Simulation summary

compound	case	method	remark	initial-state term of ΔEB(Mo 3d5/2) relative to Mo attached to 6 F in MoF6 gas [eV]
hydroxylated wurtzite ZnO(0001), with 5.6 bridging OH per nm²	Mo atom (bonded to 6 F, and to O of the surface) of intact adsorbed MoF6, coverage 0.92 per nm²	r2SCAN ΔSCF on r2SCAN+rVV10 geometries	not checked against measurements; the slab has an unscreened polarization field; partly dissociated, with a bond stretched by over 18%; a bond of the surface opens; less sure for a transition metal in a compound	-4.53